First-principles data

Crystal; Case; Theory; Remark; Result
clean (110) surface of tungsten; "reaction MoO2Cl2 → MoO2Cl* + Cl* at a full inhibitor layer of acetic acid (bound by AcOH → C2H3O2* + ½ H2; 7.4 per nm²), less one molecule per cell,, 1.48 nm² cell"; optB88-vdW//r2SCAN+rVV10; "not checked against measurements; an unconfirmed saddle; the inhibitors move aside, over an unknown barrier"; "apparent barrier (transition state vs. separated reactants) 0.40 eV; activation energy from the adsorbed state 1.59 eV"
clean (0001) surface of ruthenium; "reaction Hf(NEtMe)4 → Hf(NEtMe)3* + NEtMe* (Hf(NEtMe)4 = tetrakis(ethylmethylamido)hafnium) at a full inhibitor layer of trimethoxy(propyl)silane (bound by Si(nPr)(OMe)3 → SiC6H15O3* + ½ H2; 1.9 per nm²), 1.57 nm² cell"; optB88-vdW//r2SCAN+rVV10; "not checked against measurements; the inhibitors move aside, over an unknown barrier"; "apparent barrier (transition state vs. separated reactants) 1.66 eV; activation energy from the adsorbed state 2.82 eV; shift of the transition-state energy by the inhibitor, inhibited less uninhibited surface, each at its best site 3.98 eV; ΔE, separated reactants → adsorbed products -0.14 eV"
β-Si3N4(0001) with surface group densities of 6.0 nm⁻² for OH and 6.0 nm⁻² for NH; "etch step (*N)SiF3 + HF(g) + NH3(g) → *NH + NH3(g) + SiF4(g) (HF breaking the last Si-N back bond, with NH3 as the proton's relay; once the site has reacted with 2 HF), 1.50 nm² cell"; HSE06-D3(BJ)//r2SCAN+rVV10; "r2SCAN+rVV10 missed its lab check on barriers; the surface is metastable, as it has a lower form"; "E(TS) − E(separated reactants) -0.15 eV; reverse barrier from an intermediate 1.73 eV; overall energy barrier (largest increase from any state to a subsequent one, including desorption) 1.37 eV"
amorphous SiO2 film surface with an areal OH density of 4.1/nm²; "reaction O-H* + TiCl4 → O-TiCl3* + HCl at a full inhibitor layer of acetic acid (bound by AcOH + OH* → C2H3O2* + H2O; 3.4 per nm²), less one molecule per cell,, 1.45 nm² cell"; ωB97M-V//r2SCAN+rVV10; "not checked against measurements; one patch of a glass that a learned potential made; the slab has a lower form"; "apparent barrier (transition state vs. separated reactants) 0.18 eV; activation energy from the adsorbed state 1.05 eV; ΔE, separated reactants → adsorbed products -0.59 eV; energy of the separated products relative to the separated reactants -0.22 eV"
amorphous Al2O3 film surface with an areal OH density of 7.2/nm²; "reaction [C6H6N]* + Mo(MeCp)(CO)2(NO) → [C6H6N]Mo(MeCp)(CO)(NO)* + CO (Mo(MeCp)(CO)2(NO) = dicarbonyl(methylcyclopentadienyl)(nitrosyl)molybdenum) at a full inhibitor layer of aniline (bound by aniline + OH* → C6H6N* + H2O; 4.5 per nm²), 1.11 nm² cell"; ωB97M-V//r2SCAN+rVV10; "not checked against measurements; from a constrained structure, not a true saddle; one patch of a glass that a learned potential made; the slab has a lower form"; "apparent barrier (transition state vs. separated reactants) 3.78 eV; activation energy from the adsorbed state 4.46 eV"
amorphous HfO2 film surface with an areal OH density of 6.7/nm²; "reaction [CH3O3S]* + HfCp(NMe2)3 → NMe2* + [CH3O3S]Hf(C5H5)(NMe2)2* (HfCp(NMe2)3 = (cyclopentadienyl)tris(dimethylamido)hafnium) at a full inhibitor layer of methanesulfonic acid (bound by MeSO3H + OH* → CH3SO3* + H2O; 4.2 per nm²), less one molecule per cell,, 1.19 nm² cell"; rev-vdW-DF2//r2SCAN+rVV10; "not checked against measurements; from a constrained structure, not a true saddle; one patch of a glass that a learned potential made; the reference layer relaxed to a lower form"; "apparent barrier (transition state vs. separated reactants) 1.08 eV; activation energy from the adsorbed state 1.82 eV"